Simulation summary

r2SCAN+rVV10 run on ZnF2 (110), ligand transfer F* + AlCl(CH3)2 → Cl* + AlF(CH3)2, which hands Cl to a top Zn atom (originally bonded to 5 F; already with 1 Cl in place of as many F), 1.65 nm² supercell (remark: other bonds change too) finished: interatomic Cl-Zn distance in the activated complex (bond made by the reaction) = 2.25 Å, interatomic Al-F distance in the activated complex (bond made by the reaction) = 1.91 Å, Al-Cl separation at the saddle point (bond broken in the reaction) = 3.23 Å, length of the shortest of 3 scissile F-Zn bonds in the transition-state geometry = 2.17 Å, F–Zn separation at the saddle point (longest of 3 bonds broken in the reaction) = 2.24 Å, lower bound on the imaginary frequency of the transition state = 76 cm^-1